Computed values

Within PBE+D3(BJ), rhombohedral Cd2SSe (R3m) is found to have a volume of 26.9 Å³ per atom.
Within DFT (PBEsol), hexagonal LuAl5 intermetallic (P6/mmm) is found to have a density of states within about 0.2 eV of the Fermi level of 0.553 states/eV per atom.
monoclinic In2Al5AsSb4P2 (Cm) (+1% uniaxial strain along [100]) was studied in MACE-MPA-0 (machine-learned potential), where its volume equals 27.4 Å³ per atom.
Within DFT (PBEsol), orthorhombic Zr2VRu3Si3 (zirconium vanadium ruthenium silicide) (Amm2) (+3% uniaxial strain along [001]) is found to have a lattice constant a of 3.561 Å, a lattice constant b of 11.08 Å, a lattice constant c of 6.820 Å, a density of 7.661 g/cm³, a mean distance to the nearest neighbour of 2.518 Å and a shortest distance from Si to its first shell of neighbours of 2.357 Å.
Within r2SCAN meta-GGA, PtAu7 (Fm-3m) is found to have a density of states within about 0.2 eV of the Fermi level of 0.265 states/eV per atom.
Within r2SCAN meta-GGA, Ba3B2V3O12 (P-62m) is found to have a largest spin moment on one atom of 1.120 μB.
tetragonal GeSc2Se2Te2 (I-4m2) was studied in r2SCAN meta-GGA, where its density equals 5.210 g/cm³, its mean distance to the nearest neighbour equals 2.779 Å, its lattice constant a equals 5.782 Å, its lattice constant c equals 10.98 Å and its mean distance from the Sc site to its 6 nearest neighbours equals 2.853 Å.
Within DFT (PBEsol), trigonal In3AlN4 (indium aluminum nitride) (P3m1) (on the lattice of Ga3AlN4) is found to have a lowest optical phonon at the zone centre (negative if imaginary) of -49.01 cm⁻¹.